Computed values

ditantalum nitride in P-31m, Sb interstitial migration | r2SCAN meta-GGA (remark: not checked against measurements) | migration barrier (within the (001) plane): 1.39 eV | migration barrier (in all three dimensions): 2.93 eV | solution energy at the highest saddle (against bulk Sb): 10.42 eV